With PBE0-D3(BJ)/SMD//B3LYP-D4, we obtain for the aqueous cleavage of the Ge-Se bond of GeH2(OH)-SeGeH3 (a cluster model of GeSe) by acid hydrolysis with H3O⁺ (3 further explicit waters, etchant at 1 mol/L, associative path) (remark: this method missed its lab check; probably too high, as the hydronium must stay beside the bond) a Gibbs energy of the reactant complex relative to the separated reactants (25 °C) of 18.6 kJ/mol, a Gibbs energy of the first transition state relative to the separated reactants (4 H transfers, 25 °C) of 97.4 kJ/mol, a Gibbs energy of the first intermediate relative to the separated reactants (with the bond whole, 25 °C) of 92.3 kJ/mol, a Gibbs energy of the second intermediate relative to the separated reactants (adduct, 25 °C) of 79.4 kJ/mol and a Gibbs energy of the product complex relative to the separated reactants (25 °C) of 56.2 kJ/mol.

With ωB97M-V/SMD//B3LYP-D4, we obtain for the aqueous cleavage of the Mo-O bond of MoO2(OH)-OMoO2OH (a cluster model of MoO3) by water (2 further explicit waters, in pure water, hydrolysis) (remark: this method missed its lab check; includes the metal's uptake of water; the metal may hold too few waters; forms with a further bridge, which can be much lower, were left out) a Gibbs energy of the reactant complex relative to the separated reactants (25 °C) of -6.9 kJ/mol, a Gibbs energy of the transition state relative to the separated reactants (Mo-O breaks, 25 °C) of 31.1 kJ/mol and a Gibbs energy of the product complex relative to the separated reactants (25 °C) of 18.4 kJ/mol.

Calculations on the wet-etch step in which aqueous F⁻ breaks the Mo-N bond of MoO2(OH)-NHMoO2OH (a surface cluster model of surface-oxidized molybdenum nitride) (3 additional explicit water molecules, 1 M etchant, pathway in which the metal first binds the incoming group) with PBE0-D3(BJ)/SMD//B3LYP-D4 (remark: this method missed its lab check; includes the metal's uptake of water; the metal may hold too few waters; forms with a further bridge, which can be much lower, were left out) yield a Gibbs energy of the reactant complex relative to the separated reactants (25 °C) of -13.0 kJ/mol, a Gibbs energy of the first transition state relative to the separated reactants (Mo-F forms and H transfer, 25 °C) of -9.3 kJ/mol, a Gibbs energy of the intermediate relative to the separated reactants (with the bond whole and a new group other than water on the metal, 25 °C) of -43.4 kJ/mol, a Gibbs energy of the second transition state relative to the separated reactants (Mo-N breaks, 25 °C) of -35.0 kJ/mol and a Gibbs energy of the product complex relative to the separated reactants (25 °C) of -76.8 kJ/mol.

With PBE0-D3(BJ)/SMD//B3LYP-D4, we obtain for NH2O⁻-induced Ge–Ge cleavage of GeH(GeH3)2-GeH3 in water (cluster model for Ge) (adduct-free direct pathway, 1 M etchant, 3 added explicit waters) (remark: this method missed its lab check) a Gibbs energy of the reactant complex relative to the separated reactants (25 °C) of 25.4 kJ/mol, a Gibbs energy of the intermediate relative to the separated reactants (with the bond broken and a new group on the center, 25 °C) of 87.3 kJ/mol, a Gibbs energy of the second transition state relative to the separated reactants (H transfer, 25 °C) of 128.7 kJ/mol and a Gibbs energy of the product complex relative to the separated reactants (25 °C) of 63.7 kJ/mol.

Calculations on the HO2⁻-mediated oxidation of the Si-C linkage of Si(OSiH3)2(OH)-CH3 (cluster model of low-k OSG) in water (with 3 extra water molecules treated explicitly, 1 mol L⁻¹ etchant, oxidation via a multistep mechanism) with ωB97M-V/SMD//B3LYP-D4 (remark: this method missed its lab check) yield a Gibbs energy of the reactant complex relative to the separated reactants (25 °C) of -6.6 kJ/mol, a Gibbs energy of the first transition state relative to the separated reactants (Si-O forms, 25 °C) of 35.8 kJ/mol, a Gibbs energy of the intermediate relative to the separated reactants (adduct, 25 °C) of 22.0 kJ/mol and a Gibbs energy of the product complex relative to the separated reactants (25 °C) of -343.5 kJ/mol.

With ωB97M-V/SMD//B3LYP-D4, we obtain for the aqueous cleavage of the Si-O bond of Si(OH)3-OH by water (helped by HF) (3 further explicit waters, etchant at 1 mol/L, associative path) (remark: this method missed its lab check) a Gibbs energy of the reactant complex relative to the separated reactants (25 °C) of 19.8 kJ/mol, a Gibbs energy of the first transition state relative to the separated reactants (Si-O forms, 25 °C) of 63.5 kJ/mol, a Gibbs energy of the first intermediate relative to the separated reactants (adduct, 25 °C) of 62.6 kJ/mol, a Gibbs energy of the second intermediate relative to the separated reactants (adduct, 25 °C) of 83.1 kJ/mol, a Gibbs energy of the third intermediate relative to the separated reactants (adduct, 25 °C) of 62.3 kJ/mol and a Gibbs energy of the product complex relative to the separated reactants (25 °C) of 18.9 kJ/mol.

Calculations on aqueous scission of the Si-Si bond in SiH(OH)-Si by F⁻ together with NH4⁺ on the edge of a 10-atom silicon cage terminated with H, a cluster model of Si (100) (reactants plus 3 explicit H2O, preformed etchant complex conc. 1 M, associative mechanism) with ωB97M-V/SMD//B3LYP-D4 (remark: this method missed its lab check) yield a Gibbs energy of the reactant complex relative to the separated reactants (25 °C) of 14.7 kJ/mol, a Gibbs energy of the first transition state relative to the separated reactants (Si-F forms, 25 °C) of 41.8 kJ/mol, a Gibbs energy of the first intermediate relative to the separated reactants (adduct, 25 °C) of 27.9 kJ/mol, a Gibbs energy of the second transition state relative to the separated reactants (Si-Si breaks, 25 °C) of 41.8 kJ/mol, a Gibbs energy of the second intermediate relative to the separated reactants (with the bond broken and a new group on the center, 25 °C) of 32.0 kJ/mol and a Gibbs energy of the third transition state relative to the separated reactants (H transfer, 25 °C) of 41.6 kJ/mol.

Calculations on Si–N bond cleavage in the silicon oxynitride cluster model Si(OSiH3)2(NH2)-NHSiH3 by H3PO4 together with H3O⁺ in aqueous solution (reactants plus 3 explicit H2O, preformed etchant complex conc. 1 M, associative mechanism) with PBE0-D3(BJ)/SMD//B3LYP-D4 (remark: this method missed its lab check) yield a Gibbs energy of the reactant complex relative to the separated reactants (25 °C) of -16.6 kJ/mol, a Gibbs energy of the first transition state relative to the separated reactants (Si-O forms, 25 °C) of -1.8 kJ/mol, a Gibbs energy of the first intermediate relative to the separated reactants (adduct, 25 °C) of -19.8 kJ/mol, a Gibbs energy of the second transition state relative to the separated reactants (H transfer, 25 °C) of -17.1 kJ/mol, a Gibbs energy of the second intermediate relative to the separated reactants (adduct, 25 °C) of -41.9 kJ/mol and a Gibbs energy of the third transition state relative to the separated reactants (Si-N breaks, 25 °C) of -20.0 kJ/mol.

Calculations on Si–Ge bond cleavage in SiH2(GeH3)-GeH3 (a cluster model of SiGe) by F⁻ in aqueous solution (explicit solvation by 6 further H2O, 1 mol dm⁻³ etchant, by an associative mechanism) with LC-ωPBE-D3(BJ)/SMD//B3LYP-D4 (remark: this method missed its lab check) yield a Gibbs energy of the reactant complex relative to the separated reactants (25 °C) of 10.6 kJ/mol, a Gibbs energy of the first transition state relative to the separated reactants (Si-F forms, 25 °C) of 52.3 kJ/mol, a Gibbs energy of the first intermediate relative to the separated reactants (adduct, 25 °C) of 49.0 kJ/mol, a Gibbs energy of the second intermediate relative to the separated reactants (with the bond broken and a new group on the center, 25 °C) of 89.9 kJ/mol, a Gibbs energy of the third intermediate relative to the separated reactants (with the bond broken and a new group on the center, 25 °C) of 86.7 kJ/mol and a Gibbs energy of the fourth transition state relative to the separated reactants (H transfer, 25 °C) of 87.6 kJ/mol.

With DLPNO-CCSD(T)/CBS//B3LYP-D4 plus ωB97M-V/SMD solvation, we obtain for the aqueous cleavage of the Si-H bond in SiH2(NH2)-H (cluster model of H-rich nitride or polysilazane) by HF2⁻ (explicit solvation by 3 further H2O, 1 mol dm⁻³ etchant, by an associative mechanism) (remark: this method missed its lab check) a Gibbs energy of the reactant complex relative to the separated reactants (25 °C) of 34.5 kJ/mol, a Gibbs energy of the first transition state relative to the separated reactants (Si-F forms, 25 °C) of 43.6 kJ/mol, a Gibbs energy of the first intermediate relative to the separated reactants (adduct, 25 °C) of -29.9 kJ/mol, a Gibbs energy of the second transition state relative to the separated reactants (Si-F forms, 25 °C) of 8.6 kJ/mol, a Gibbs energy of the second intermediate relative to the separated reactants (adduct, 25 °C) of -13.8 kJ/mol and a Gibbs energy of the third transition state relative to the separated reactants (Si-H breaks, 25 °C) of 41.6 kJ/mol.

With r²SCAN-D4/SMD//B3LYP-D4, we obtain for the aqueous cleavage of the Si-H bond of Si(SiH3)3-H (a cluster model of silicon) by F⁻ (1 further explicit water, etchant at 1 mol/L, associative path) (remark: this method missed its lab check; with so few waters the separated reactants lie too high, so the etchant seems too reactive) a Gibbs energy of the reactant complex relative to the separated reactants (25 °C) of 17.1 kJ/mol, a Gibbs energy of the first transition state relative to the separated reactants (Si-F forms, 25 °C) of 24.7 kJ/mol, a Gibbs energy of the intermediate relative to the separated reactants (adduct, 25 °C) of 13.0 kJ/mol, a Gibbs energy of the second transition state relative to the separated reactants (Si-H breaks and H transfer, 25 °C) of 67.2 kJ/mol and a Gibbs energy of the product complex relative to the separated reactants (25 °C) of -40.9 kJ/mol.

Calculations on the aqueous cleavage of the Sn-O bond of Sn(OH)3-OSn(OH)2CH3 (a cluster model of a tin-oxo resist) by acid hydrolysis with H3O⁺ (1 M etchant, +3 explicit H2O, hydrolytic cleavage) with ωB97M-V/SMD//B3LYP-D4 (remark: this method missed its lab check; includes the metal's uptake of water; the metal may hold too few waters; forms with a further bridge, which can be much lower, were left out) yield a Gibbs energy of the reactant complex relative to the separated reactants (25 °C) of -65.9 kJ/mol, a Gibbs energy of the transition state relative to the separated reactants (Sn-O breaks, 25 °C) of -30.9 kJ/mol and a Gibbs energy of the product complex relative to the separated reactants (25 °C) of -53.3 kJ/mol.

With r²SCAN-D4/SMD//B3LYP-D4, we obtain for the aqueous-phase F⁻ attack that cleaves the Si–N bond of the SiN_x model cluster SiF3-NHSi(NH2)3 (explicit solvation by 3 further H2O, 1 mol dm⁻³ etchant, by an associative mechanism) (remark: this method missed its lab check) a Gibbs energy of the reactant complex relative to the separated reactants (25 °C) of 16.0 kJ/mol, a Gibbs energy of the first transition state relative to the separated reactants (Si-F forms, 25 °C) of 35.2 kJ/mol, a Gibbs energy of the first intermediate relative to the separated reactants (adduct, 25 °C) of -26.6 kJ/mol, a Gibbs energy of the second transition state relative to the separated reactants (Si-O forms, 25 °C) of 11.9 kJ/mol, a Gibbs energy of the second intermediate relative to the separated reactants (adduct, 25 °C) of 5.0 kJ/mol and a Gibbs energy of the third transition state relative to the separated reactants (H transfer, 25 °C) of 1.6 kJ/mol.

Calculations on the aqueous cleavage of the Si-O bond of Si(OH)3-OSi(OH)3 (a cluster model of SiO2) by acid hydrolysis with H3O⁺ (6 further explicit waters, etchant at 1 mol/L, associative path) with ωB97M-V/C-PCM//B3LYP-D4 (remark: this method missed its lab check; probably too high, as the hydronium must stay beside the bond) yield a Gibbs energy of the reactant complex relative to the separated reactants (25 °C) of 11.7 kJ/mol, a Gibbs energy of the intermediate relative to the separated reactants (adduct, 25 °C) of 59.8 kJ/mol, a Gibbs energy of the second transition state relative to the separated reactants (Si-O breaks and 2 H transfers, 25 °C) of 80.1 kJ/mol and a Gibbs energy of the product complex relative to the separated reactants (25 °C) of 32.4 kJ/mol.

Calculations on the aqueous cleavage of the Ga-N bond of GaF2(H2O)-NHGa(OH)2(H2O) (a cluster model of GaN) by HF with H3O⁺ (3 further explicit waters, etchant at 1 mol/L, its parts already together, a path on which the metal first binds the new group) with ωB97M-V/C-PCM//B3LYP-D4 (remark: this method missed its lab check; includes the metal's uptake of water; the metal may hold too few waters; forms with a further bridge, which can be much lower, were left out) yield a Gibbs energy of the reactant complex relative to the separated reactants (25 °C) of -41.0 kJ/mol, a Gibbs energy of the first transition state relative to the separated reactants (Ga-F forms and H transfer, 25 °C) of -48.4 kJ/mol, a Gibbs energy of the intermediate relative to the separated reactants (with the bond whole and a new group other than water on the metal, 25 °C) of -53.7 kJ/mol, a Gibbs energy of the second transition state relative to the separated reactants (Ga-N breaks and H transfer, 25 °C) of -6.5 kJ/mol and a Gibbs energy of the product complex relative to the separated reactants (25 °C) of -100.2 kJ/mol.

Calculations on Si-O bond cleavage in Si(OH)F2-OH by H2F3⁻ in aqueous solution (explicit solvation by 3 further H2O, 1 mol dm⁻³ etchant, by an associative mechanism) with DLPNO-CCSD(T)/CBS//B3LYP-D4 plus ωB97M-V/SMD solvation (remark: this method missed its lab check) yield a Gibbs energy of the reactant complex relative to the separated reactants (25 °C) of 9.7 kJ/mol, a Gibbs energy of the first transition state relative to the separated reactants (Si-F forms and H transfer, 25 °C) of 34.0 kJ/mol, a Gibbs energy of the first intermediate relative to the separated reactants (adduct, 25 °C) of -5.7 kJ/mol, a Gibbs energy of the second transition state relative to the separated reactants (H transfer, 25 °C) of 12.9 kJ/mol, a Gibbs energy of the second intermediate relative to the separated reactants (adduct, 25 °C) of -0.5 kJ/mol and a Gibbs energy of the third transition state relative to the separated reactants (Si-O breaks, 25 °C) of 16.0 kJ/mol.

With ωB97M-V/SMD//B3LYP-D4, we obtain for the W-O bond-breaking step in wet etching of WO3 (modeled by the WO2(OH)-OWO2OH cluster) by liquid water (hydrolysis, 1 extra explicit water, pure water) (remark: this method missed its lab check; includes the metal's uptake of water; the metal may hold too few waters; forms with a further bridge, which can be much lower, were left out) a Gibbs energy of the reactant complex relative to the separated reactants (25 °C) of -20.3 kJ/mol, a Gibbs energy of the transition state relative to the separated reactants (W-O breaks, 25 °C) of 13.9 kJ/mol and a Gibbs energy of the product complex relative to the separated reactants (25 °C) of 13.4 kJ/mol.

With PBE0-D3(BJ)/SMD//B3LYP-D4, we obtain for the rupture of the Si–N linkage upon OH⁻ attack on Si(OH)3–NHSiH3 (a molecular model of silicon nitride) in aqueous media (no further explicit waters, etchant at 1 mol/L, associative path) (remark: this method missed its lab check; with so few waters the separated reactants lie too high, so the etchant seems too reactive) a Gibbs energy of the reactant complex relative to the separated reactants (25 °C) of -54.8 kJ/mol, a Gibbs energy of the first transition state relative to the separated reactants (Si-O forms, 25 °C) of 6.3 kJ/mol, a Gibbs energy of the intermediate relative to the separated reactants (adduct, 25 °C) of -33.4 kJ/mol, a Gibbs energy of the second transition state relative to the separated reactants (Si-N breaks and H transfer, 25 °C) of 16.8 kJ/mol and a Gibbs energy of the product complex relative to the separated reactants (25 °C) of -62.3 kJ/mol.

Calculations on the aqueous cleavage of the Si-Si bond of SiF3-SiH2PH2 (a cluster model of phosphorus-doped silicon) by water (in neat water with 3 additional explicit waters, associative route) with ωB97M-V/SMD//B3LYP-D4 (remark: this method missed its lab check) yield a Gibbs energy of the reactant complex relative to the separated reactants (25 °C) of 19.3 kJ/mol, a Gibbs energy of the first transition state relative to the separated reactants (Si-O forms and H transfer, 25 °C) of 46.7 kJ/mol, a Gibbs energy of the intermediate relative to the separated reactants (adduct, 25 °C) of 14.1 kJ/mol, a Gibbs energy of the second transition state relative to the separated reactants (Si-Si breaks and H transfer, 25 °C) of 90.4 kJ/mol and a Gibbs energy of the product complex relative to the separated reactants (25 °C) of -91.2 kJ/mol.

With LC-ωPBE-D3(BJ)/SMD//B3LYP-D4, we obtain for the Ga-N bond-breaking step in wet etching of GaN (modeled by the GaCl2(H2O)-NHGa(OH)2(H2O) cluster) by liquid water (3 extra explicit H2O, pure water, hydrolysis reaction) (remark: this method missed its lab check; includes the metal's uptake of water; the metal may hold too few waters; forms with a further bridge, which can be much lower, were left out) a Gibbs energy of the reactant complex relative to the separated reactants (25 °C) of 5.4 kJ/mol, a Gibbs energy of the transition state relative to the separated reactants (Ga-N breaks, 25 °C) of 58.6 kJ/mol and a Gibbs energy of the product complex relative to the separated reactants (25 °C) of -21.6 kJ/mol.

With ωB97M-V/C-PCM//B3LYP-D4, we obtain for the aqueous hydrolysis of the silicon model compound Si(SiH3)(OH)2-SiH3 at the Si-Si bond (in water alone, 1 additional explicit solvent water, associative mechanism) (remark: this method missed its lab check) a Gibbs energy of the reactant complex relative to the separated reactants (25 °C) of 11.6 kJ/mol, a Gibbs energy of the first transition state relative to the separated reactants (Si-O forms and 2 H transfers, 25 °C) of 111.6 kJ/mol, a Gibbs energy of the intermediate relative to the separated reactants (adduct, 25 °C) of 102.7 kJ/mol, a Gibbs energy of the second transition state relative to the separated reactants (Si-Si breaks and H transfer, 25 °C) of 115.9 kJ/mol and a Gibbs energy of the product complex relative to the separated reactants (25 °C) of -96.5 kJ/mol.

Calculations on the reaction Si(OSiH3)2(OH)-OH + HF + H3PO4 (aq, Si-O cleavage, SiO2 cluster model) (reactants plus 3 explicit H2O, preformed etchant complex conc. 1 M, associative mechanism) with PBE0-D3(BJ)/SMD//B3LYP-D4 (remark: this method missed its lab check) yield a Gibbs energy of the reactant complex relative to the separated reactants (25 °C) of 23.6 kJ/mol, a Gibbs energy of the first transition state relative to the separated reactants (Si-F forms and H transfer, 25 °C) of 60.0 kJ/mol, a Gibbs energy of the first intermediate relative to the separated reactants (adduct, 25 °C) of 36.4 kJ/mol, a Gibbs energy of the second intermediate relative to the separated reactants (adduct, 25 °C) of 36.6 kJ/mol, a Gibbs energy of the third transition state relative to the separated reactants (Si-O breaks, 25 °C) of 51.7 kJ/mol and a Gibbs energy of the product complex relative to the separated reactants (25 °C) of 3.8 kJ/mol.

Calculations on oxidation of the SiH3-H Si-H bond by H2O2 in F⁻-containing aqueous solution (3 extra explicit H2O, preassociated etchant at 1 mol/L, multistep oxidation) with r²SCAN-D4/SMD//B3LYP-D4 (remark: this method missed its lab check) yield a Gibbs energy of the reactant complex relative to the separated reactants (25 °C) of 20.0 kJ/mol, a Gibbs energy of the first transition state relative to the separated reactants (Si-O forms and 2 H transfers, 25 °C) of 61.6 kJ/mol, a Gibbs energy of the intermediate relative to the separated reactants (adduct, 25 °C) of 63.6 kJ/mol, a Gibbs energy of the second transition state relative to the separated reactants (H-O forms, Si-H breaks, O-O breaks and H transfer, 25 °C) of 77.2 kJ/mol and a Gibbs energy of the product complex relative to the separated reactants (25 °C) of -402.3 kJ/mol.

Calculations on the Zr-O bond scission of ZrF3-OSi(OH)3 by water in aqueous solution, as a cluster model of Zr silicate (3 extra explicit H2O, pure water, hydrolysis reaction) with LC-ωPBE-D3(BJ)/SMD//B3LYP-D4 (remark: this method missed its lab check; includes the metal's uptake of water; the metal may hold too few waters; forms with a further bridge, which can be much lower, were left out) yield a Gibbs energy of the reactant complex relative to the separated reactants (25 °C) of -71.0 kJ/mol, a Gibbs energy of the transition state relative to the separated reactants (Zr-O breaks, 25 °C) of -14.3 kJ/mol and a Gibbs energy of the product complex relative to the separated reactants (25 °C) of -45.5 kJ/mol.

With r²SCAN-D4/SMD//B3LYP-D4, we obtain for the aqueous cleavage of the Si-Si bond of SiH-Si at a corner of a ten-atom cage cut from silicon and capped with H, as on a (111) face (a cluster model of silicon) by F⁻ with NH4⁺ (3 more waters included explicitly, 1 mol dm⁻³ etchant with its components already associated, proceeds directly with no adduct) (remark: this method missed its lab check) a Gibbs energy of the reactant complex relative to the separated reactants (25 °C) of 28.1 kJ/mol, a Gibbs energy of the intermediate relative to the separated reactants (with the bond broken and a new group on the center, 25 °C) of 102.9 kJ/mol, a Gibbs energy of the second transition state relative to the separated reactants (Si-O forms and H transfer, 25 °C) of 111.6 kJ/mol and a Gibbs energy of the product complex relative to the separated reactants (25 °C) of 11.8 kJ/mol.

With r²SCAN-D4/SMD//B3LYP-D4, we obtain for the aqueous cleavage of the Si-N bond of Si(OH)3-NHSiH3 (a cluster model of silicon nitride) by H3PO4 (4 further explicit waters, etchant at 1 mol/L, associative path) (remark: this method missed its lab check) a Gibbs energy of the reactant complex relative to the separated reactants (25 °C) of 16.2 kJ/mol, a Gibbs energy of the first transition state relative to the separated reactants (Si-O forms, 25 °C) of 35.8 kJ/mol, a Gibbs energy of the intermediate relative to the separated reactants (adduct, 25 °C) of 4.2 kJ/mol, a Gibbs energy of the second transition state relative to the separated reactants (Si-N breaks, 25 °C) of 14.7 kJ/mol and a Gibbs energy of the product complex relative to the separated reactants (25 °C) of -40.8 kJ/mol.

Calculations on the aqueous oxidation of the In-P bond of In(OH)2(H2O)-PH2 (a cluster model of InP) by H2O2 (no further explicit waters, etchant at 1 mol/L, multistep oxidation) with ωB97M-V/C-PCM//B3LYP-D4 (remark: this method missed its lab check; includes the metal's uptake of water; the metal may hold too few waters) yield a Gibbs energy of the reactant complex relative to the separated reactants (25 °C) of 0.8 kJ/mol, a Gibbs energy of the first transition state relative to the separated reactants (2 H transfers, 25 °C) of 116.9 kJ/mol, a Gibbs energy of the first intermediate relative to the separated reactants (with the bond whole and no new group other than water on the metal, 25 °C) of 49.2 kJ/mol, a Gibbs energy of the second transition state relative to the separated reactants (In-O forms and H transfer, 25 °C) of 79.4 kJ/mol, a Gibbs energy of the second intermediate relative to the separated reactants (with the bond whole and a new group other than water on the metal, 25 °C) of 37.1 kJ/mol and a Gibbs energy of the product complex relative to the separated reactants (25 °C) of -320.0 kJ/mol.

With LC-ωPBE-D3(BJ)/SMD//B3LYP-D4, we obtain for the aqueous oxidation of the Si-B bond of SiH2(OH)-BH3⁻ (a cluster model of boron-doped silicon) by H2SO5 (3 extra explicit H2O, preassociated etchant at 1 mol/L, multistep oxidation) (remark: this method missed its lab check) a Gibbs energy of the reactant complex relative to the separated reactants (25 °C) of 8.9 kJ/mol, a Gibbs energy of the first transition state relative to the separated reactants (H transfer, 25 °C) of 65.5 kJ/mol, a Gibbs energy of the first intermediate relative to the separated reactants (with the bond whole, 25 °C) of -13.6 kJ/mol, a Gibbs energy of the second transition state relative to the separated reactants (Si-O forms and H transfer, 25 °C) of -2.4 kJ/mol, a Gibbs energy of the second intermediate relative to the separated reactants (adduct, 25 °C) of -3.4 kJ/mol and a Gibbs energy of the third intermediate relative to the separated reactants (adduct, 25 °C) of -2.5 kJ/mol.

With ωB97M-V/SMD//B3LYP-D4, we obtain for the oxidation of the Si-Si linkage in SiH(SiH3)2-SiH3 (a molecular model of silicon) in aqueous media with H2O2 as the oxidant (c(etchant) = 1 mol dm⁻³, one-step oxidation, no extra explicit water molecules) (remark: this method missed its lab check) a Gibbs energy of the reactant complex relative to the separated reactants (25 °C) of 24.3 kJ/mol, a Gibbs energy of the transition state relative to the separated reactants (2 Si-O bonds form, Si-Si breaks and O-O breaks, 25 °C) of 159.4 kJ/mol and a Gibbs energy of the product complex relative to the separated reactants (25 °C) of -463.9 kJ/mol.

With LC-ωPBE-D3(BJ)/SMD//B3LYP-D4, we obtain for the aqueous cleavage of the Si-O bond of Si(CH2NH2)(OH)2-OSiH3 (a cluster model of a low-k film or a silane's monolayer) by acid hydrolysis with H3O⁺ (explicit solvation by 3 further H2O, 1 mol dm⁻³ etchant, by an associative mechanism) (remark: this method missed its lab check) a Gibbs energy of the reactant complex relative to the separated reactants (25 °C) of -39.4 kJ/mol, a Gibbs energy of the intermediate relative to the separated reactants (adduct, 25 °C) of 26.3 kJ/mol and a Gibbs energy of the product complex relative to the separated reactants (25 °C) of -25.9 kJ/mol.

With ωB97M-V/C-PCM//B3LYP-D4, we obtain for the hydrolytic cleavage by H3O⁺(aq) of the Si–O bond in Si(OH)3-OSi(NH2)3 (a molecular model of SiO_xN_y) (explicit solvation by 3 further H2O, 1 mol dm⁻³ etchant, by an associative mechanism) (remark: this method missed its lab check) a Gibbs energy of the reactant complex relative to the separated reactants (25 °C) of -31.5 kJ/mol, a Gibbs energy of the first transition state relative to the separated reactants (Si-O forms and 2 H transfers, 25 °C) of 47.4 kJ/mol, a Gibbs energy of the intermediate relative to the separated reactants (adduct, 25 °C) of 18.7 kJ/mol, a Gibbs energy of the second transition state relative to the separated reactants (Si-O breaks, 25 °C) of 72.5 kJ/mol and a Gibbs energy of the product complex relative to the separated reactants (25 °C) of -6.2 kJ/mol.

Calculations on the aqueous cleavage of the Si-O bond of Si(OSiH3)(OH)2-OSiH3 (a cluster model of SiO2) by F⁻ (2 further explicit waters, etchant at 1 mol/L, associative path) with ωB97M-V/SMD//B3LYP-D4 (remark: this method missed its lab check) yield a Gibbs energy of the reactant complex relative to the separated reactants (25 °C) of 5.0 kJ/mol, a Gibbs energy of the first transition state relative to the separated reactants (Si-F forms, 25 °C) of 15.9 kJ/mol, a Gibbs energy of the intermediate relative to the separated reactants (adduct, 25 °C) of 9.5 kJ/mol, a Gibbs energy of the second transition state relative to the separated reactants (Si-O breaks, 25 °C) of 50.7 kJ/mol and a Gibbs energy of the product complex relative to the separated reactants (25 °C) of 21.0 kJ/mol.